Computed values

Task: estimate the hybrid DFT (HSE06) result for a neutral V-on-Cr antisite in V5Cr (Cmmm) (24-atom cell, Cr-rich) (remark: doubtful: it includes the strain energy of another functional's geometry).
Answer: formation energy -0.92 eV

Q: What does AM05 give for a neutral Pt vacancy in TiPtNiZn (I-4m2) (32-atom cell, from the pure elements) (remark: doubtful: it includes the strain energy of another functional's geometry)?
A: The formation energy is 3.07 eV.

Task: estimate the rev-vdW-DF2 result for the neutral argon interstitial in Cd₅Rh₂ (Pbam) (supercell of 28 atoms, under rhodium-rich conditions) (remark: doubtful: it includes the strain energy of another functional's geometry).
Answer: formation energy 4.04 eV

Q: What does r2SCAN+D3(BJ) give for a neutral platinum antisite on the phosphorus site in P₂PtSc₆Se₃ (P-1) (36-atom cell, μi = μi(pure element))?
A: The formation energy is 1.57 eV.

Q: What does DFT (r2SCAN) give for a neutral cadmium antisite on the tellurium site (next to 1 Cd and 3 Mg) in Cd₃Mg₂Se₃Te₂ (Cm) (30-atom cell, μi = μi(pure element))?
A: The formation energy is 4.22 eV.

Q: What does r2SCAN+SOC give for the neutral strontium vacancy (site 2 of 2) in CuSr (Pnma) (supercell of 32 atoms, under strontium-rich conditions) (remark: doubtful: it includes the strain energy of another functional's geometry)?
A: The formation energy is 1.84 eV.

Q: What does PET-MAD-S 1.6 (machine-learned potential) give for a neutral niobium interstitial in HfK₃Nb₂O₉ (P-3m1) (30-atom cell, μi = μi(pure element))?
A: The formation energy is -1.51 eV.

Task: estimate the DFT (PBEsol) result for a neutral copper antisite on the molybdenum site in Al₆Cu₂Mo (P-3m1) (36-atom cell, μi = μi(pure element)).
Answer: formation energy -0.94 eV

Q: What does PET-MAD-S 1.6 (machine-learned potential) give for the neutral tellurium vacancy (site 2 of 4) in Mo₃Te₈Ti (Pmm2) (24-atom cell, μi = μi(pure element)) (remark: doubtful: it includes the strain energy of another functional's geometry)?
A: The formation energy is 2.91 eV.

Q: What does SOGGA give for a neutral selenium interstitial in Sb₂Se (P-3m1) (supercell of 36 atoms, under selenium-rich conditions) (remark: doubtful: it includes the strain energy of another functional's geometry)?
A: The formation energy is 1.04 eV.

Task: estimate the hybrid DFT (HSE06) result for the neutral oxygen vacancy in Ba₂InO₆W (Fm-3m) (30-atom cell, μi = μi(pure element)) (remark: doubtful: it includes the strain energy of another functional's geometry).
Answer: formation energy 3.76 eV

Q: What does DFT (PBEsol) give for a neutral nitrogen antisite on the carbon site in C₂Hf₂NZr (P-3m1) (24-atom cell, μi = μi(pure element))?
A: The formation energy is -1.98 eV.

Task: estimate the DFT (PBEsol) result for a neutral Al vacancy (site 4 of 5) in Ba2Al7Ge (P-4m2) (40-atom cell, from the pure elements).
Answer: formation energy 0.94 eV

Q: What does r2SCAN+SOC give for the neutral aluminum vacancy (next to 7 Al, 3 Rh and 1 Ti) in Al₈Rh₂Ti (Immm) (33-atom cell, μi = μi(pure element)) (remark: doubtful: it includes the strain energy of another functional's geometry)?
A: The formation energy is 2.27 eV.

Task: estimate the BEEF-vdW result for the neutral hydrogen interstitial in CuGa₄Ir₃Sr₂ (P-4m2) (30-atom cell, μi = μi(pure element)) (remark: doubtful: it includes the strain energy of another functional's geometry).
Answer: formation energy 0.37 eV

Q: What does DFT (PBEsol) give for a neutral ruthenium antisite on the zinc site in Ru₂VZn (Fm-3m) (32-atom cell, μi = μi(pure element))?
A: The formation energy is 0.94 eV.